{"formula": "Hf2 Sn1(101) slab", "sg": "I4/mcm", "case": "t_film = 12.9 Å", "xc": "HLE17", "density of states N(E) averaged over approximately EF ± 0.2 eV [states/eV per atom]": 0.578}
{"formula": "Co1 Sc1 Si2 Ti1(010) slab", "sg": "C2/m", "case": "t_film = 5.8 Å", "xc": "r²SCAN", "density of states N(E) averaged over approximately EF ± 0.2 eV [states/eV per atom]": 0.894}
{"formula": "N3 W2", "sg": "P63/mmc", "case": "nanosheet, 2L", "xc": "vdW-DF3-opt2", "density of states N(E) averaged over approximately EF ± 0.2 eV [states/eV per atom]": 0.404}
{"formula": "Ag3 Au1 In8(111) slab", "sg": "Pm-3m", "case": "t_film = 7.6 Å", "xc": "r2SCAN+SOC", "remark": "doubtful", "density of states N(E) averaged over approximately EF ± 0.2 eV [states/eV per atom]": 0.274}